{"compound": "SrPd2As2", "space_group": "P4/mmm", "method": "DFT (r2SCAN)", "cell length a [angstrom]": 4.290, "lattice constant c [angstrom]": 5.504}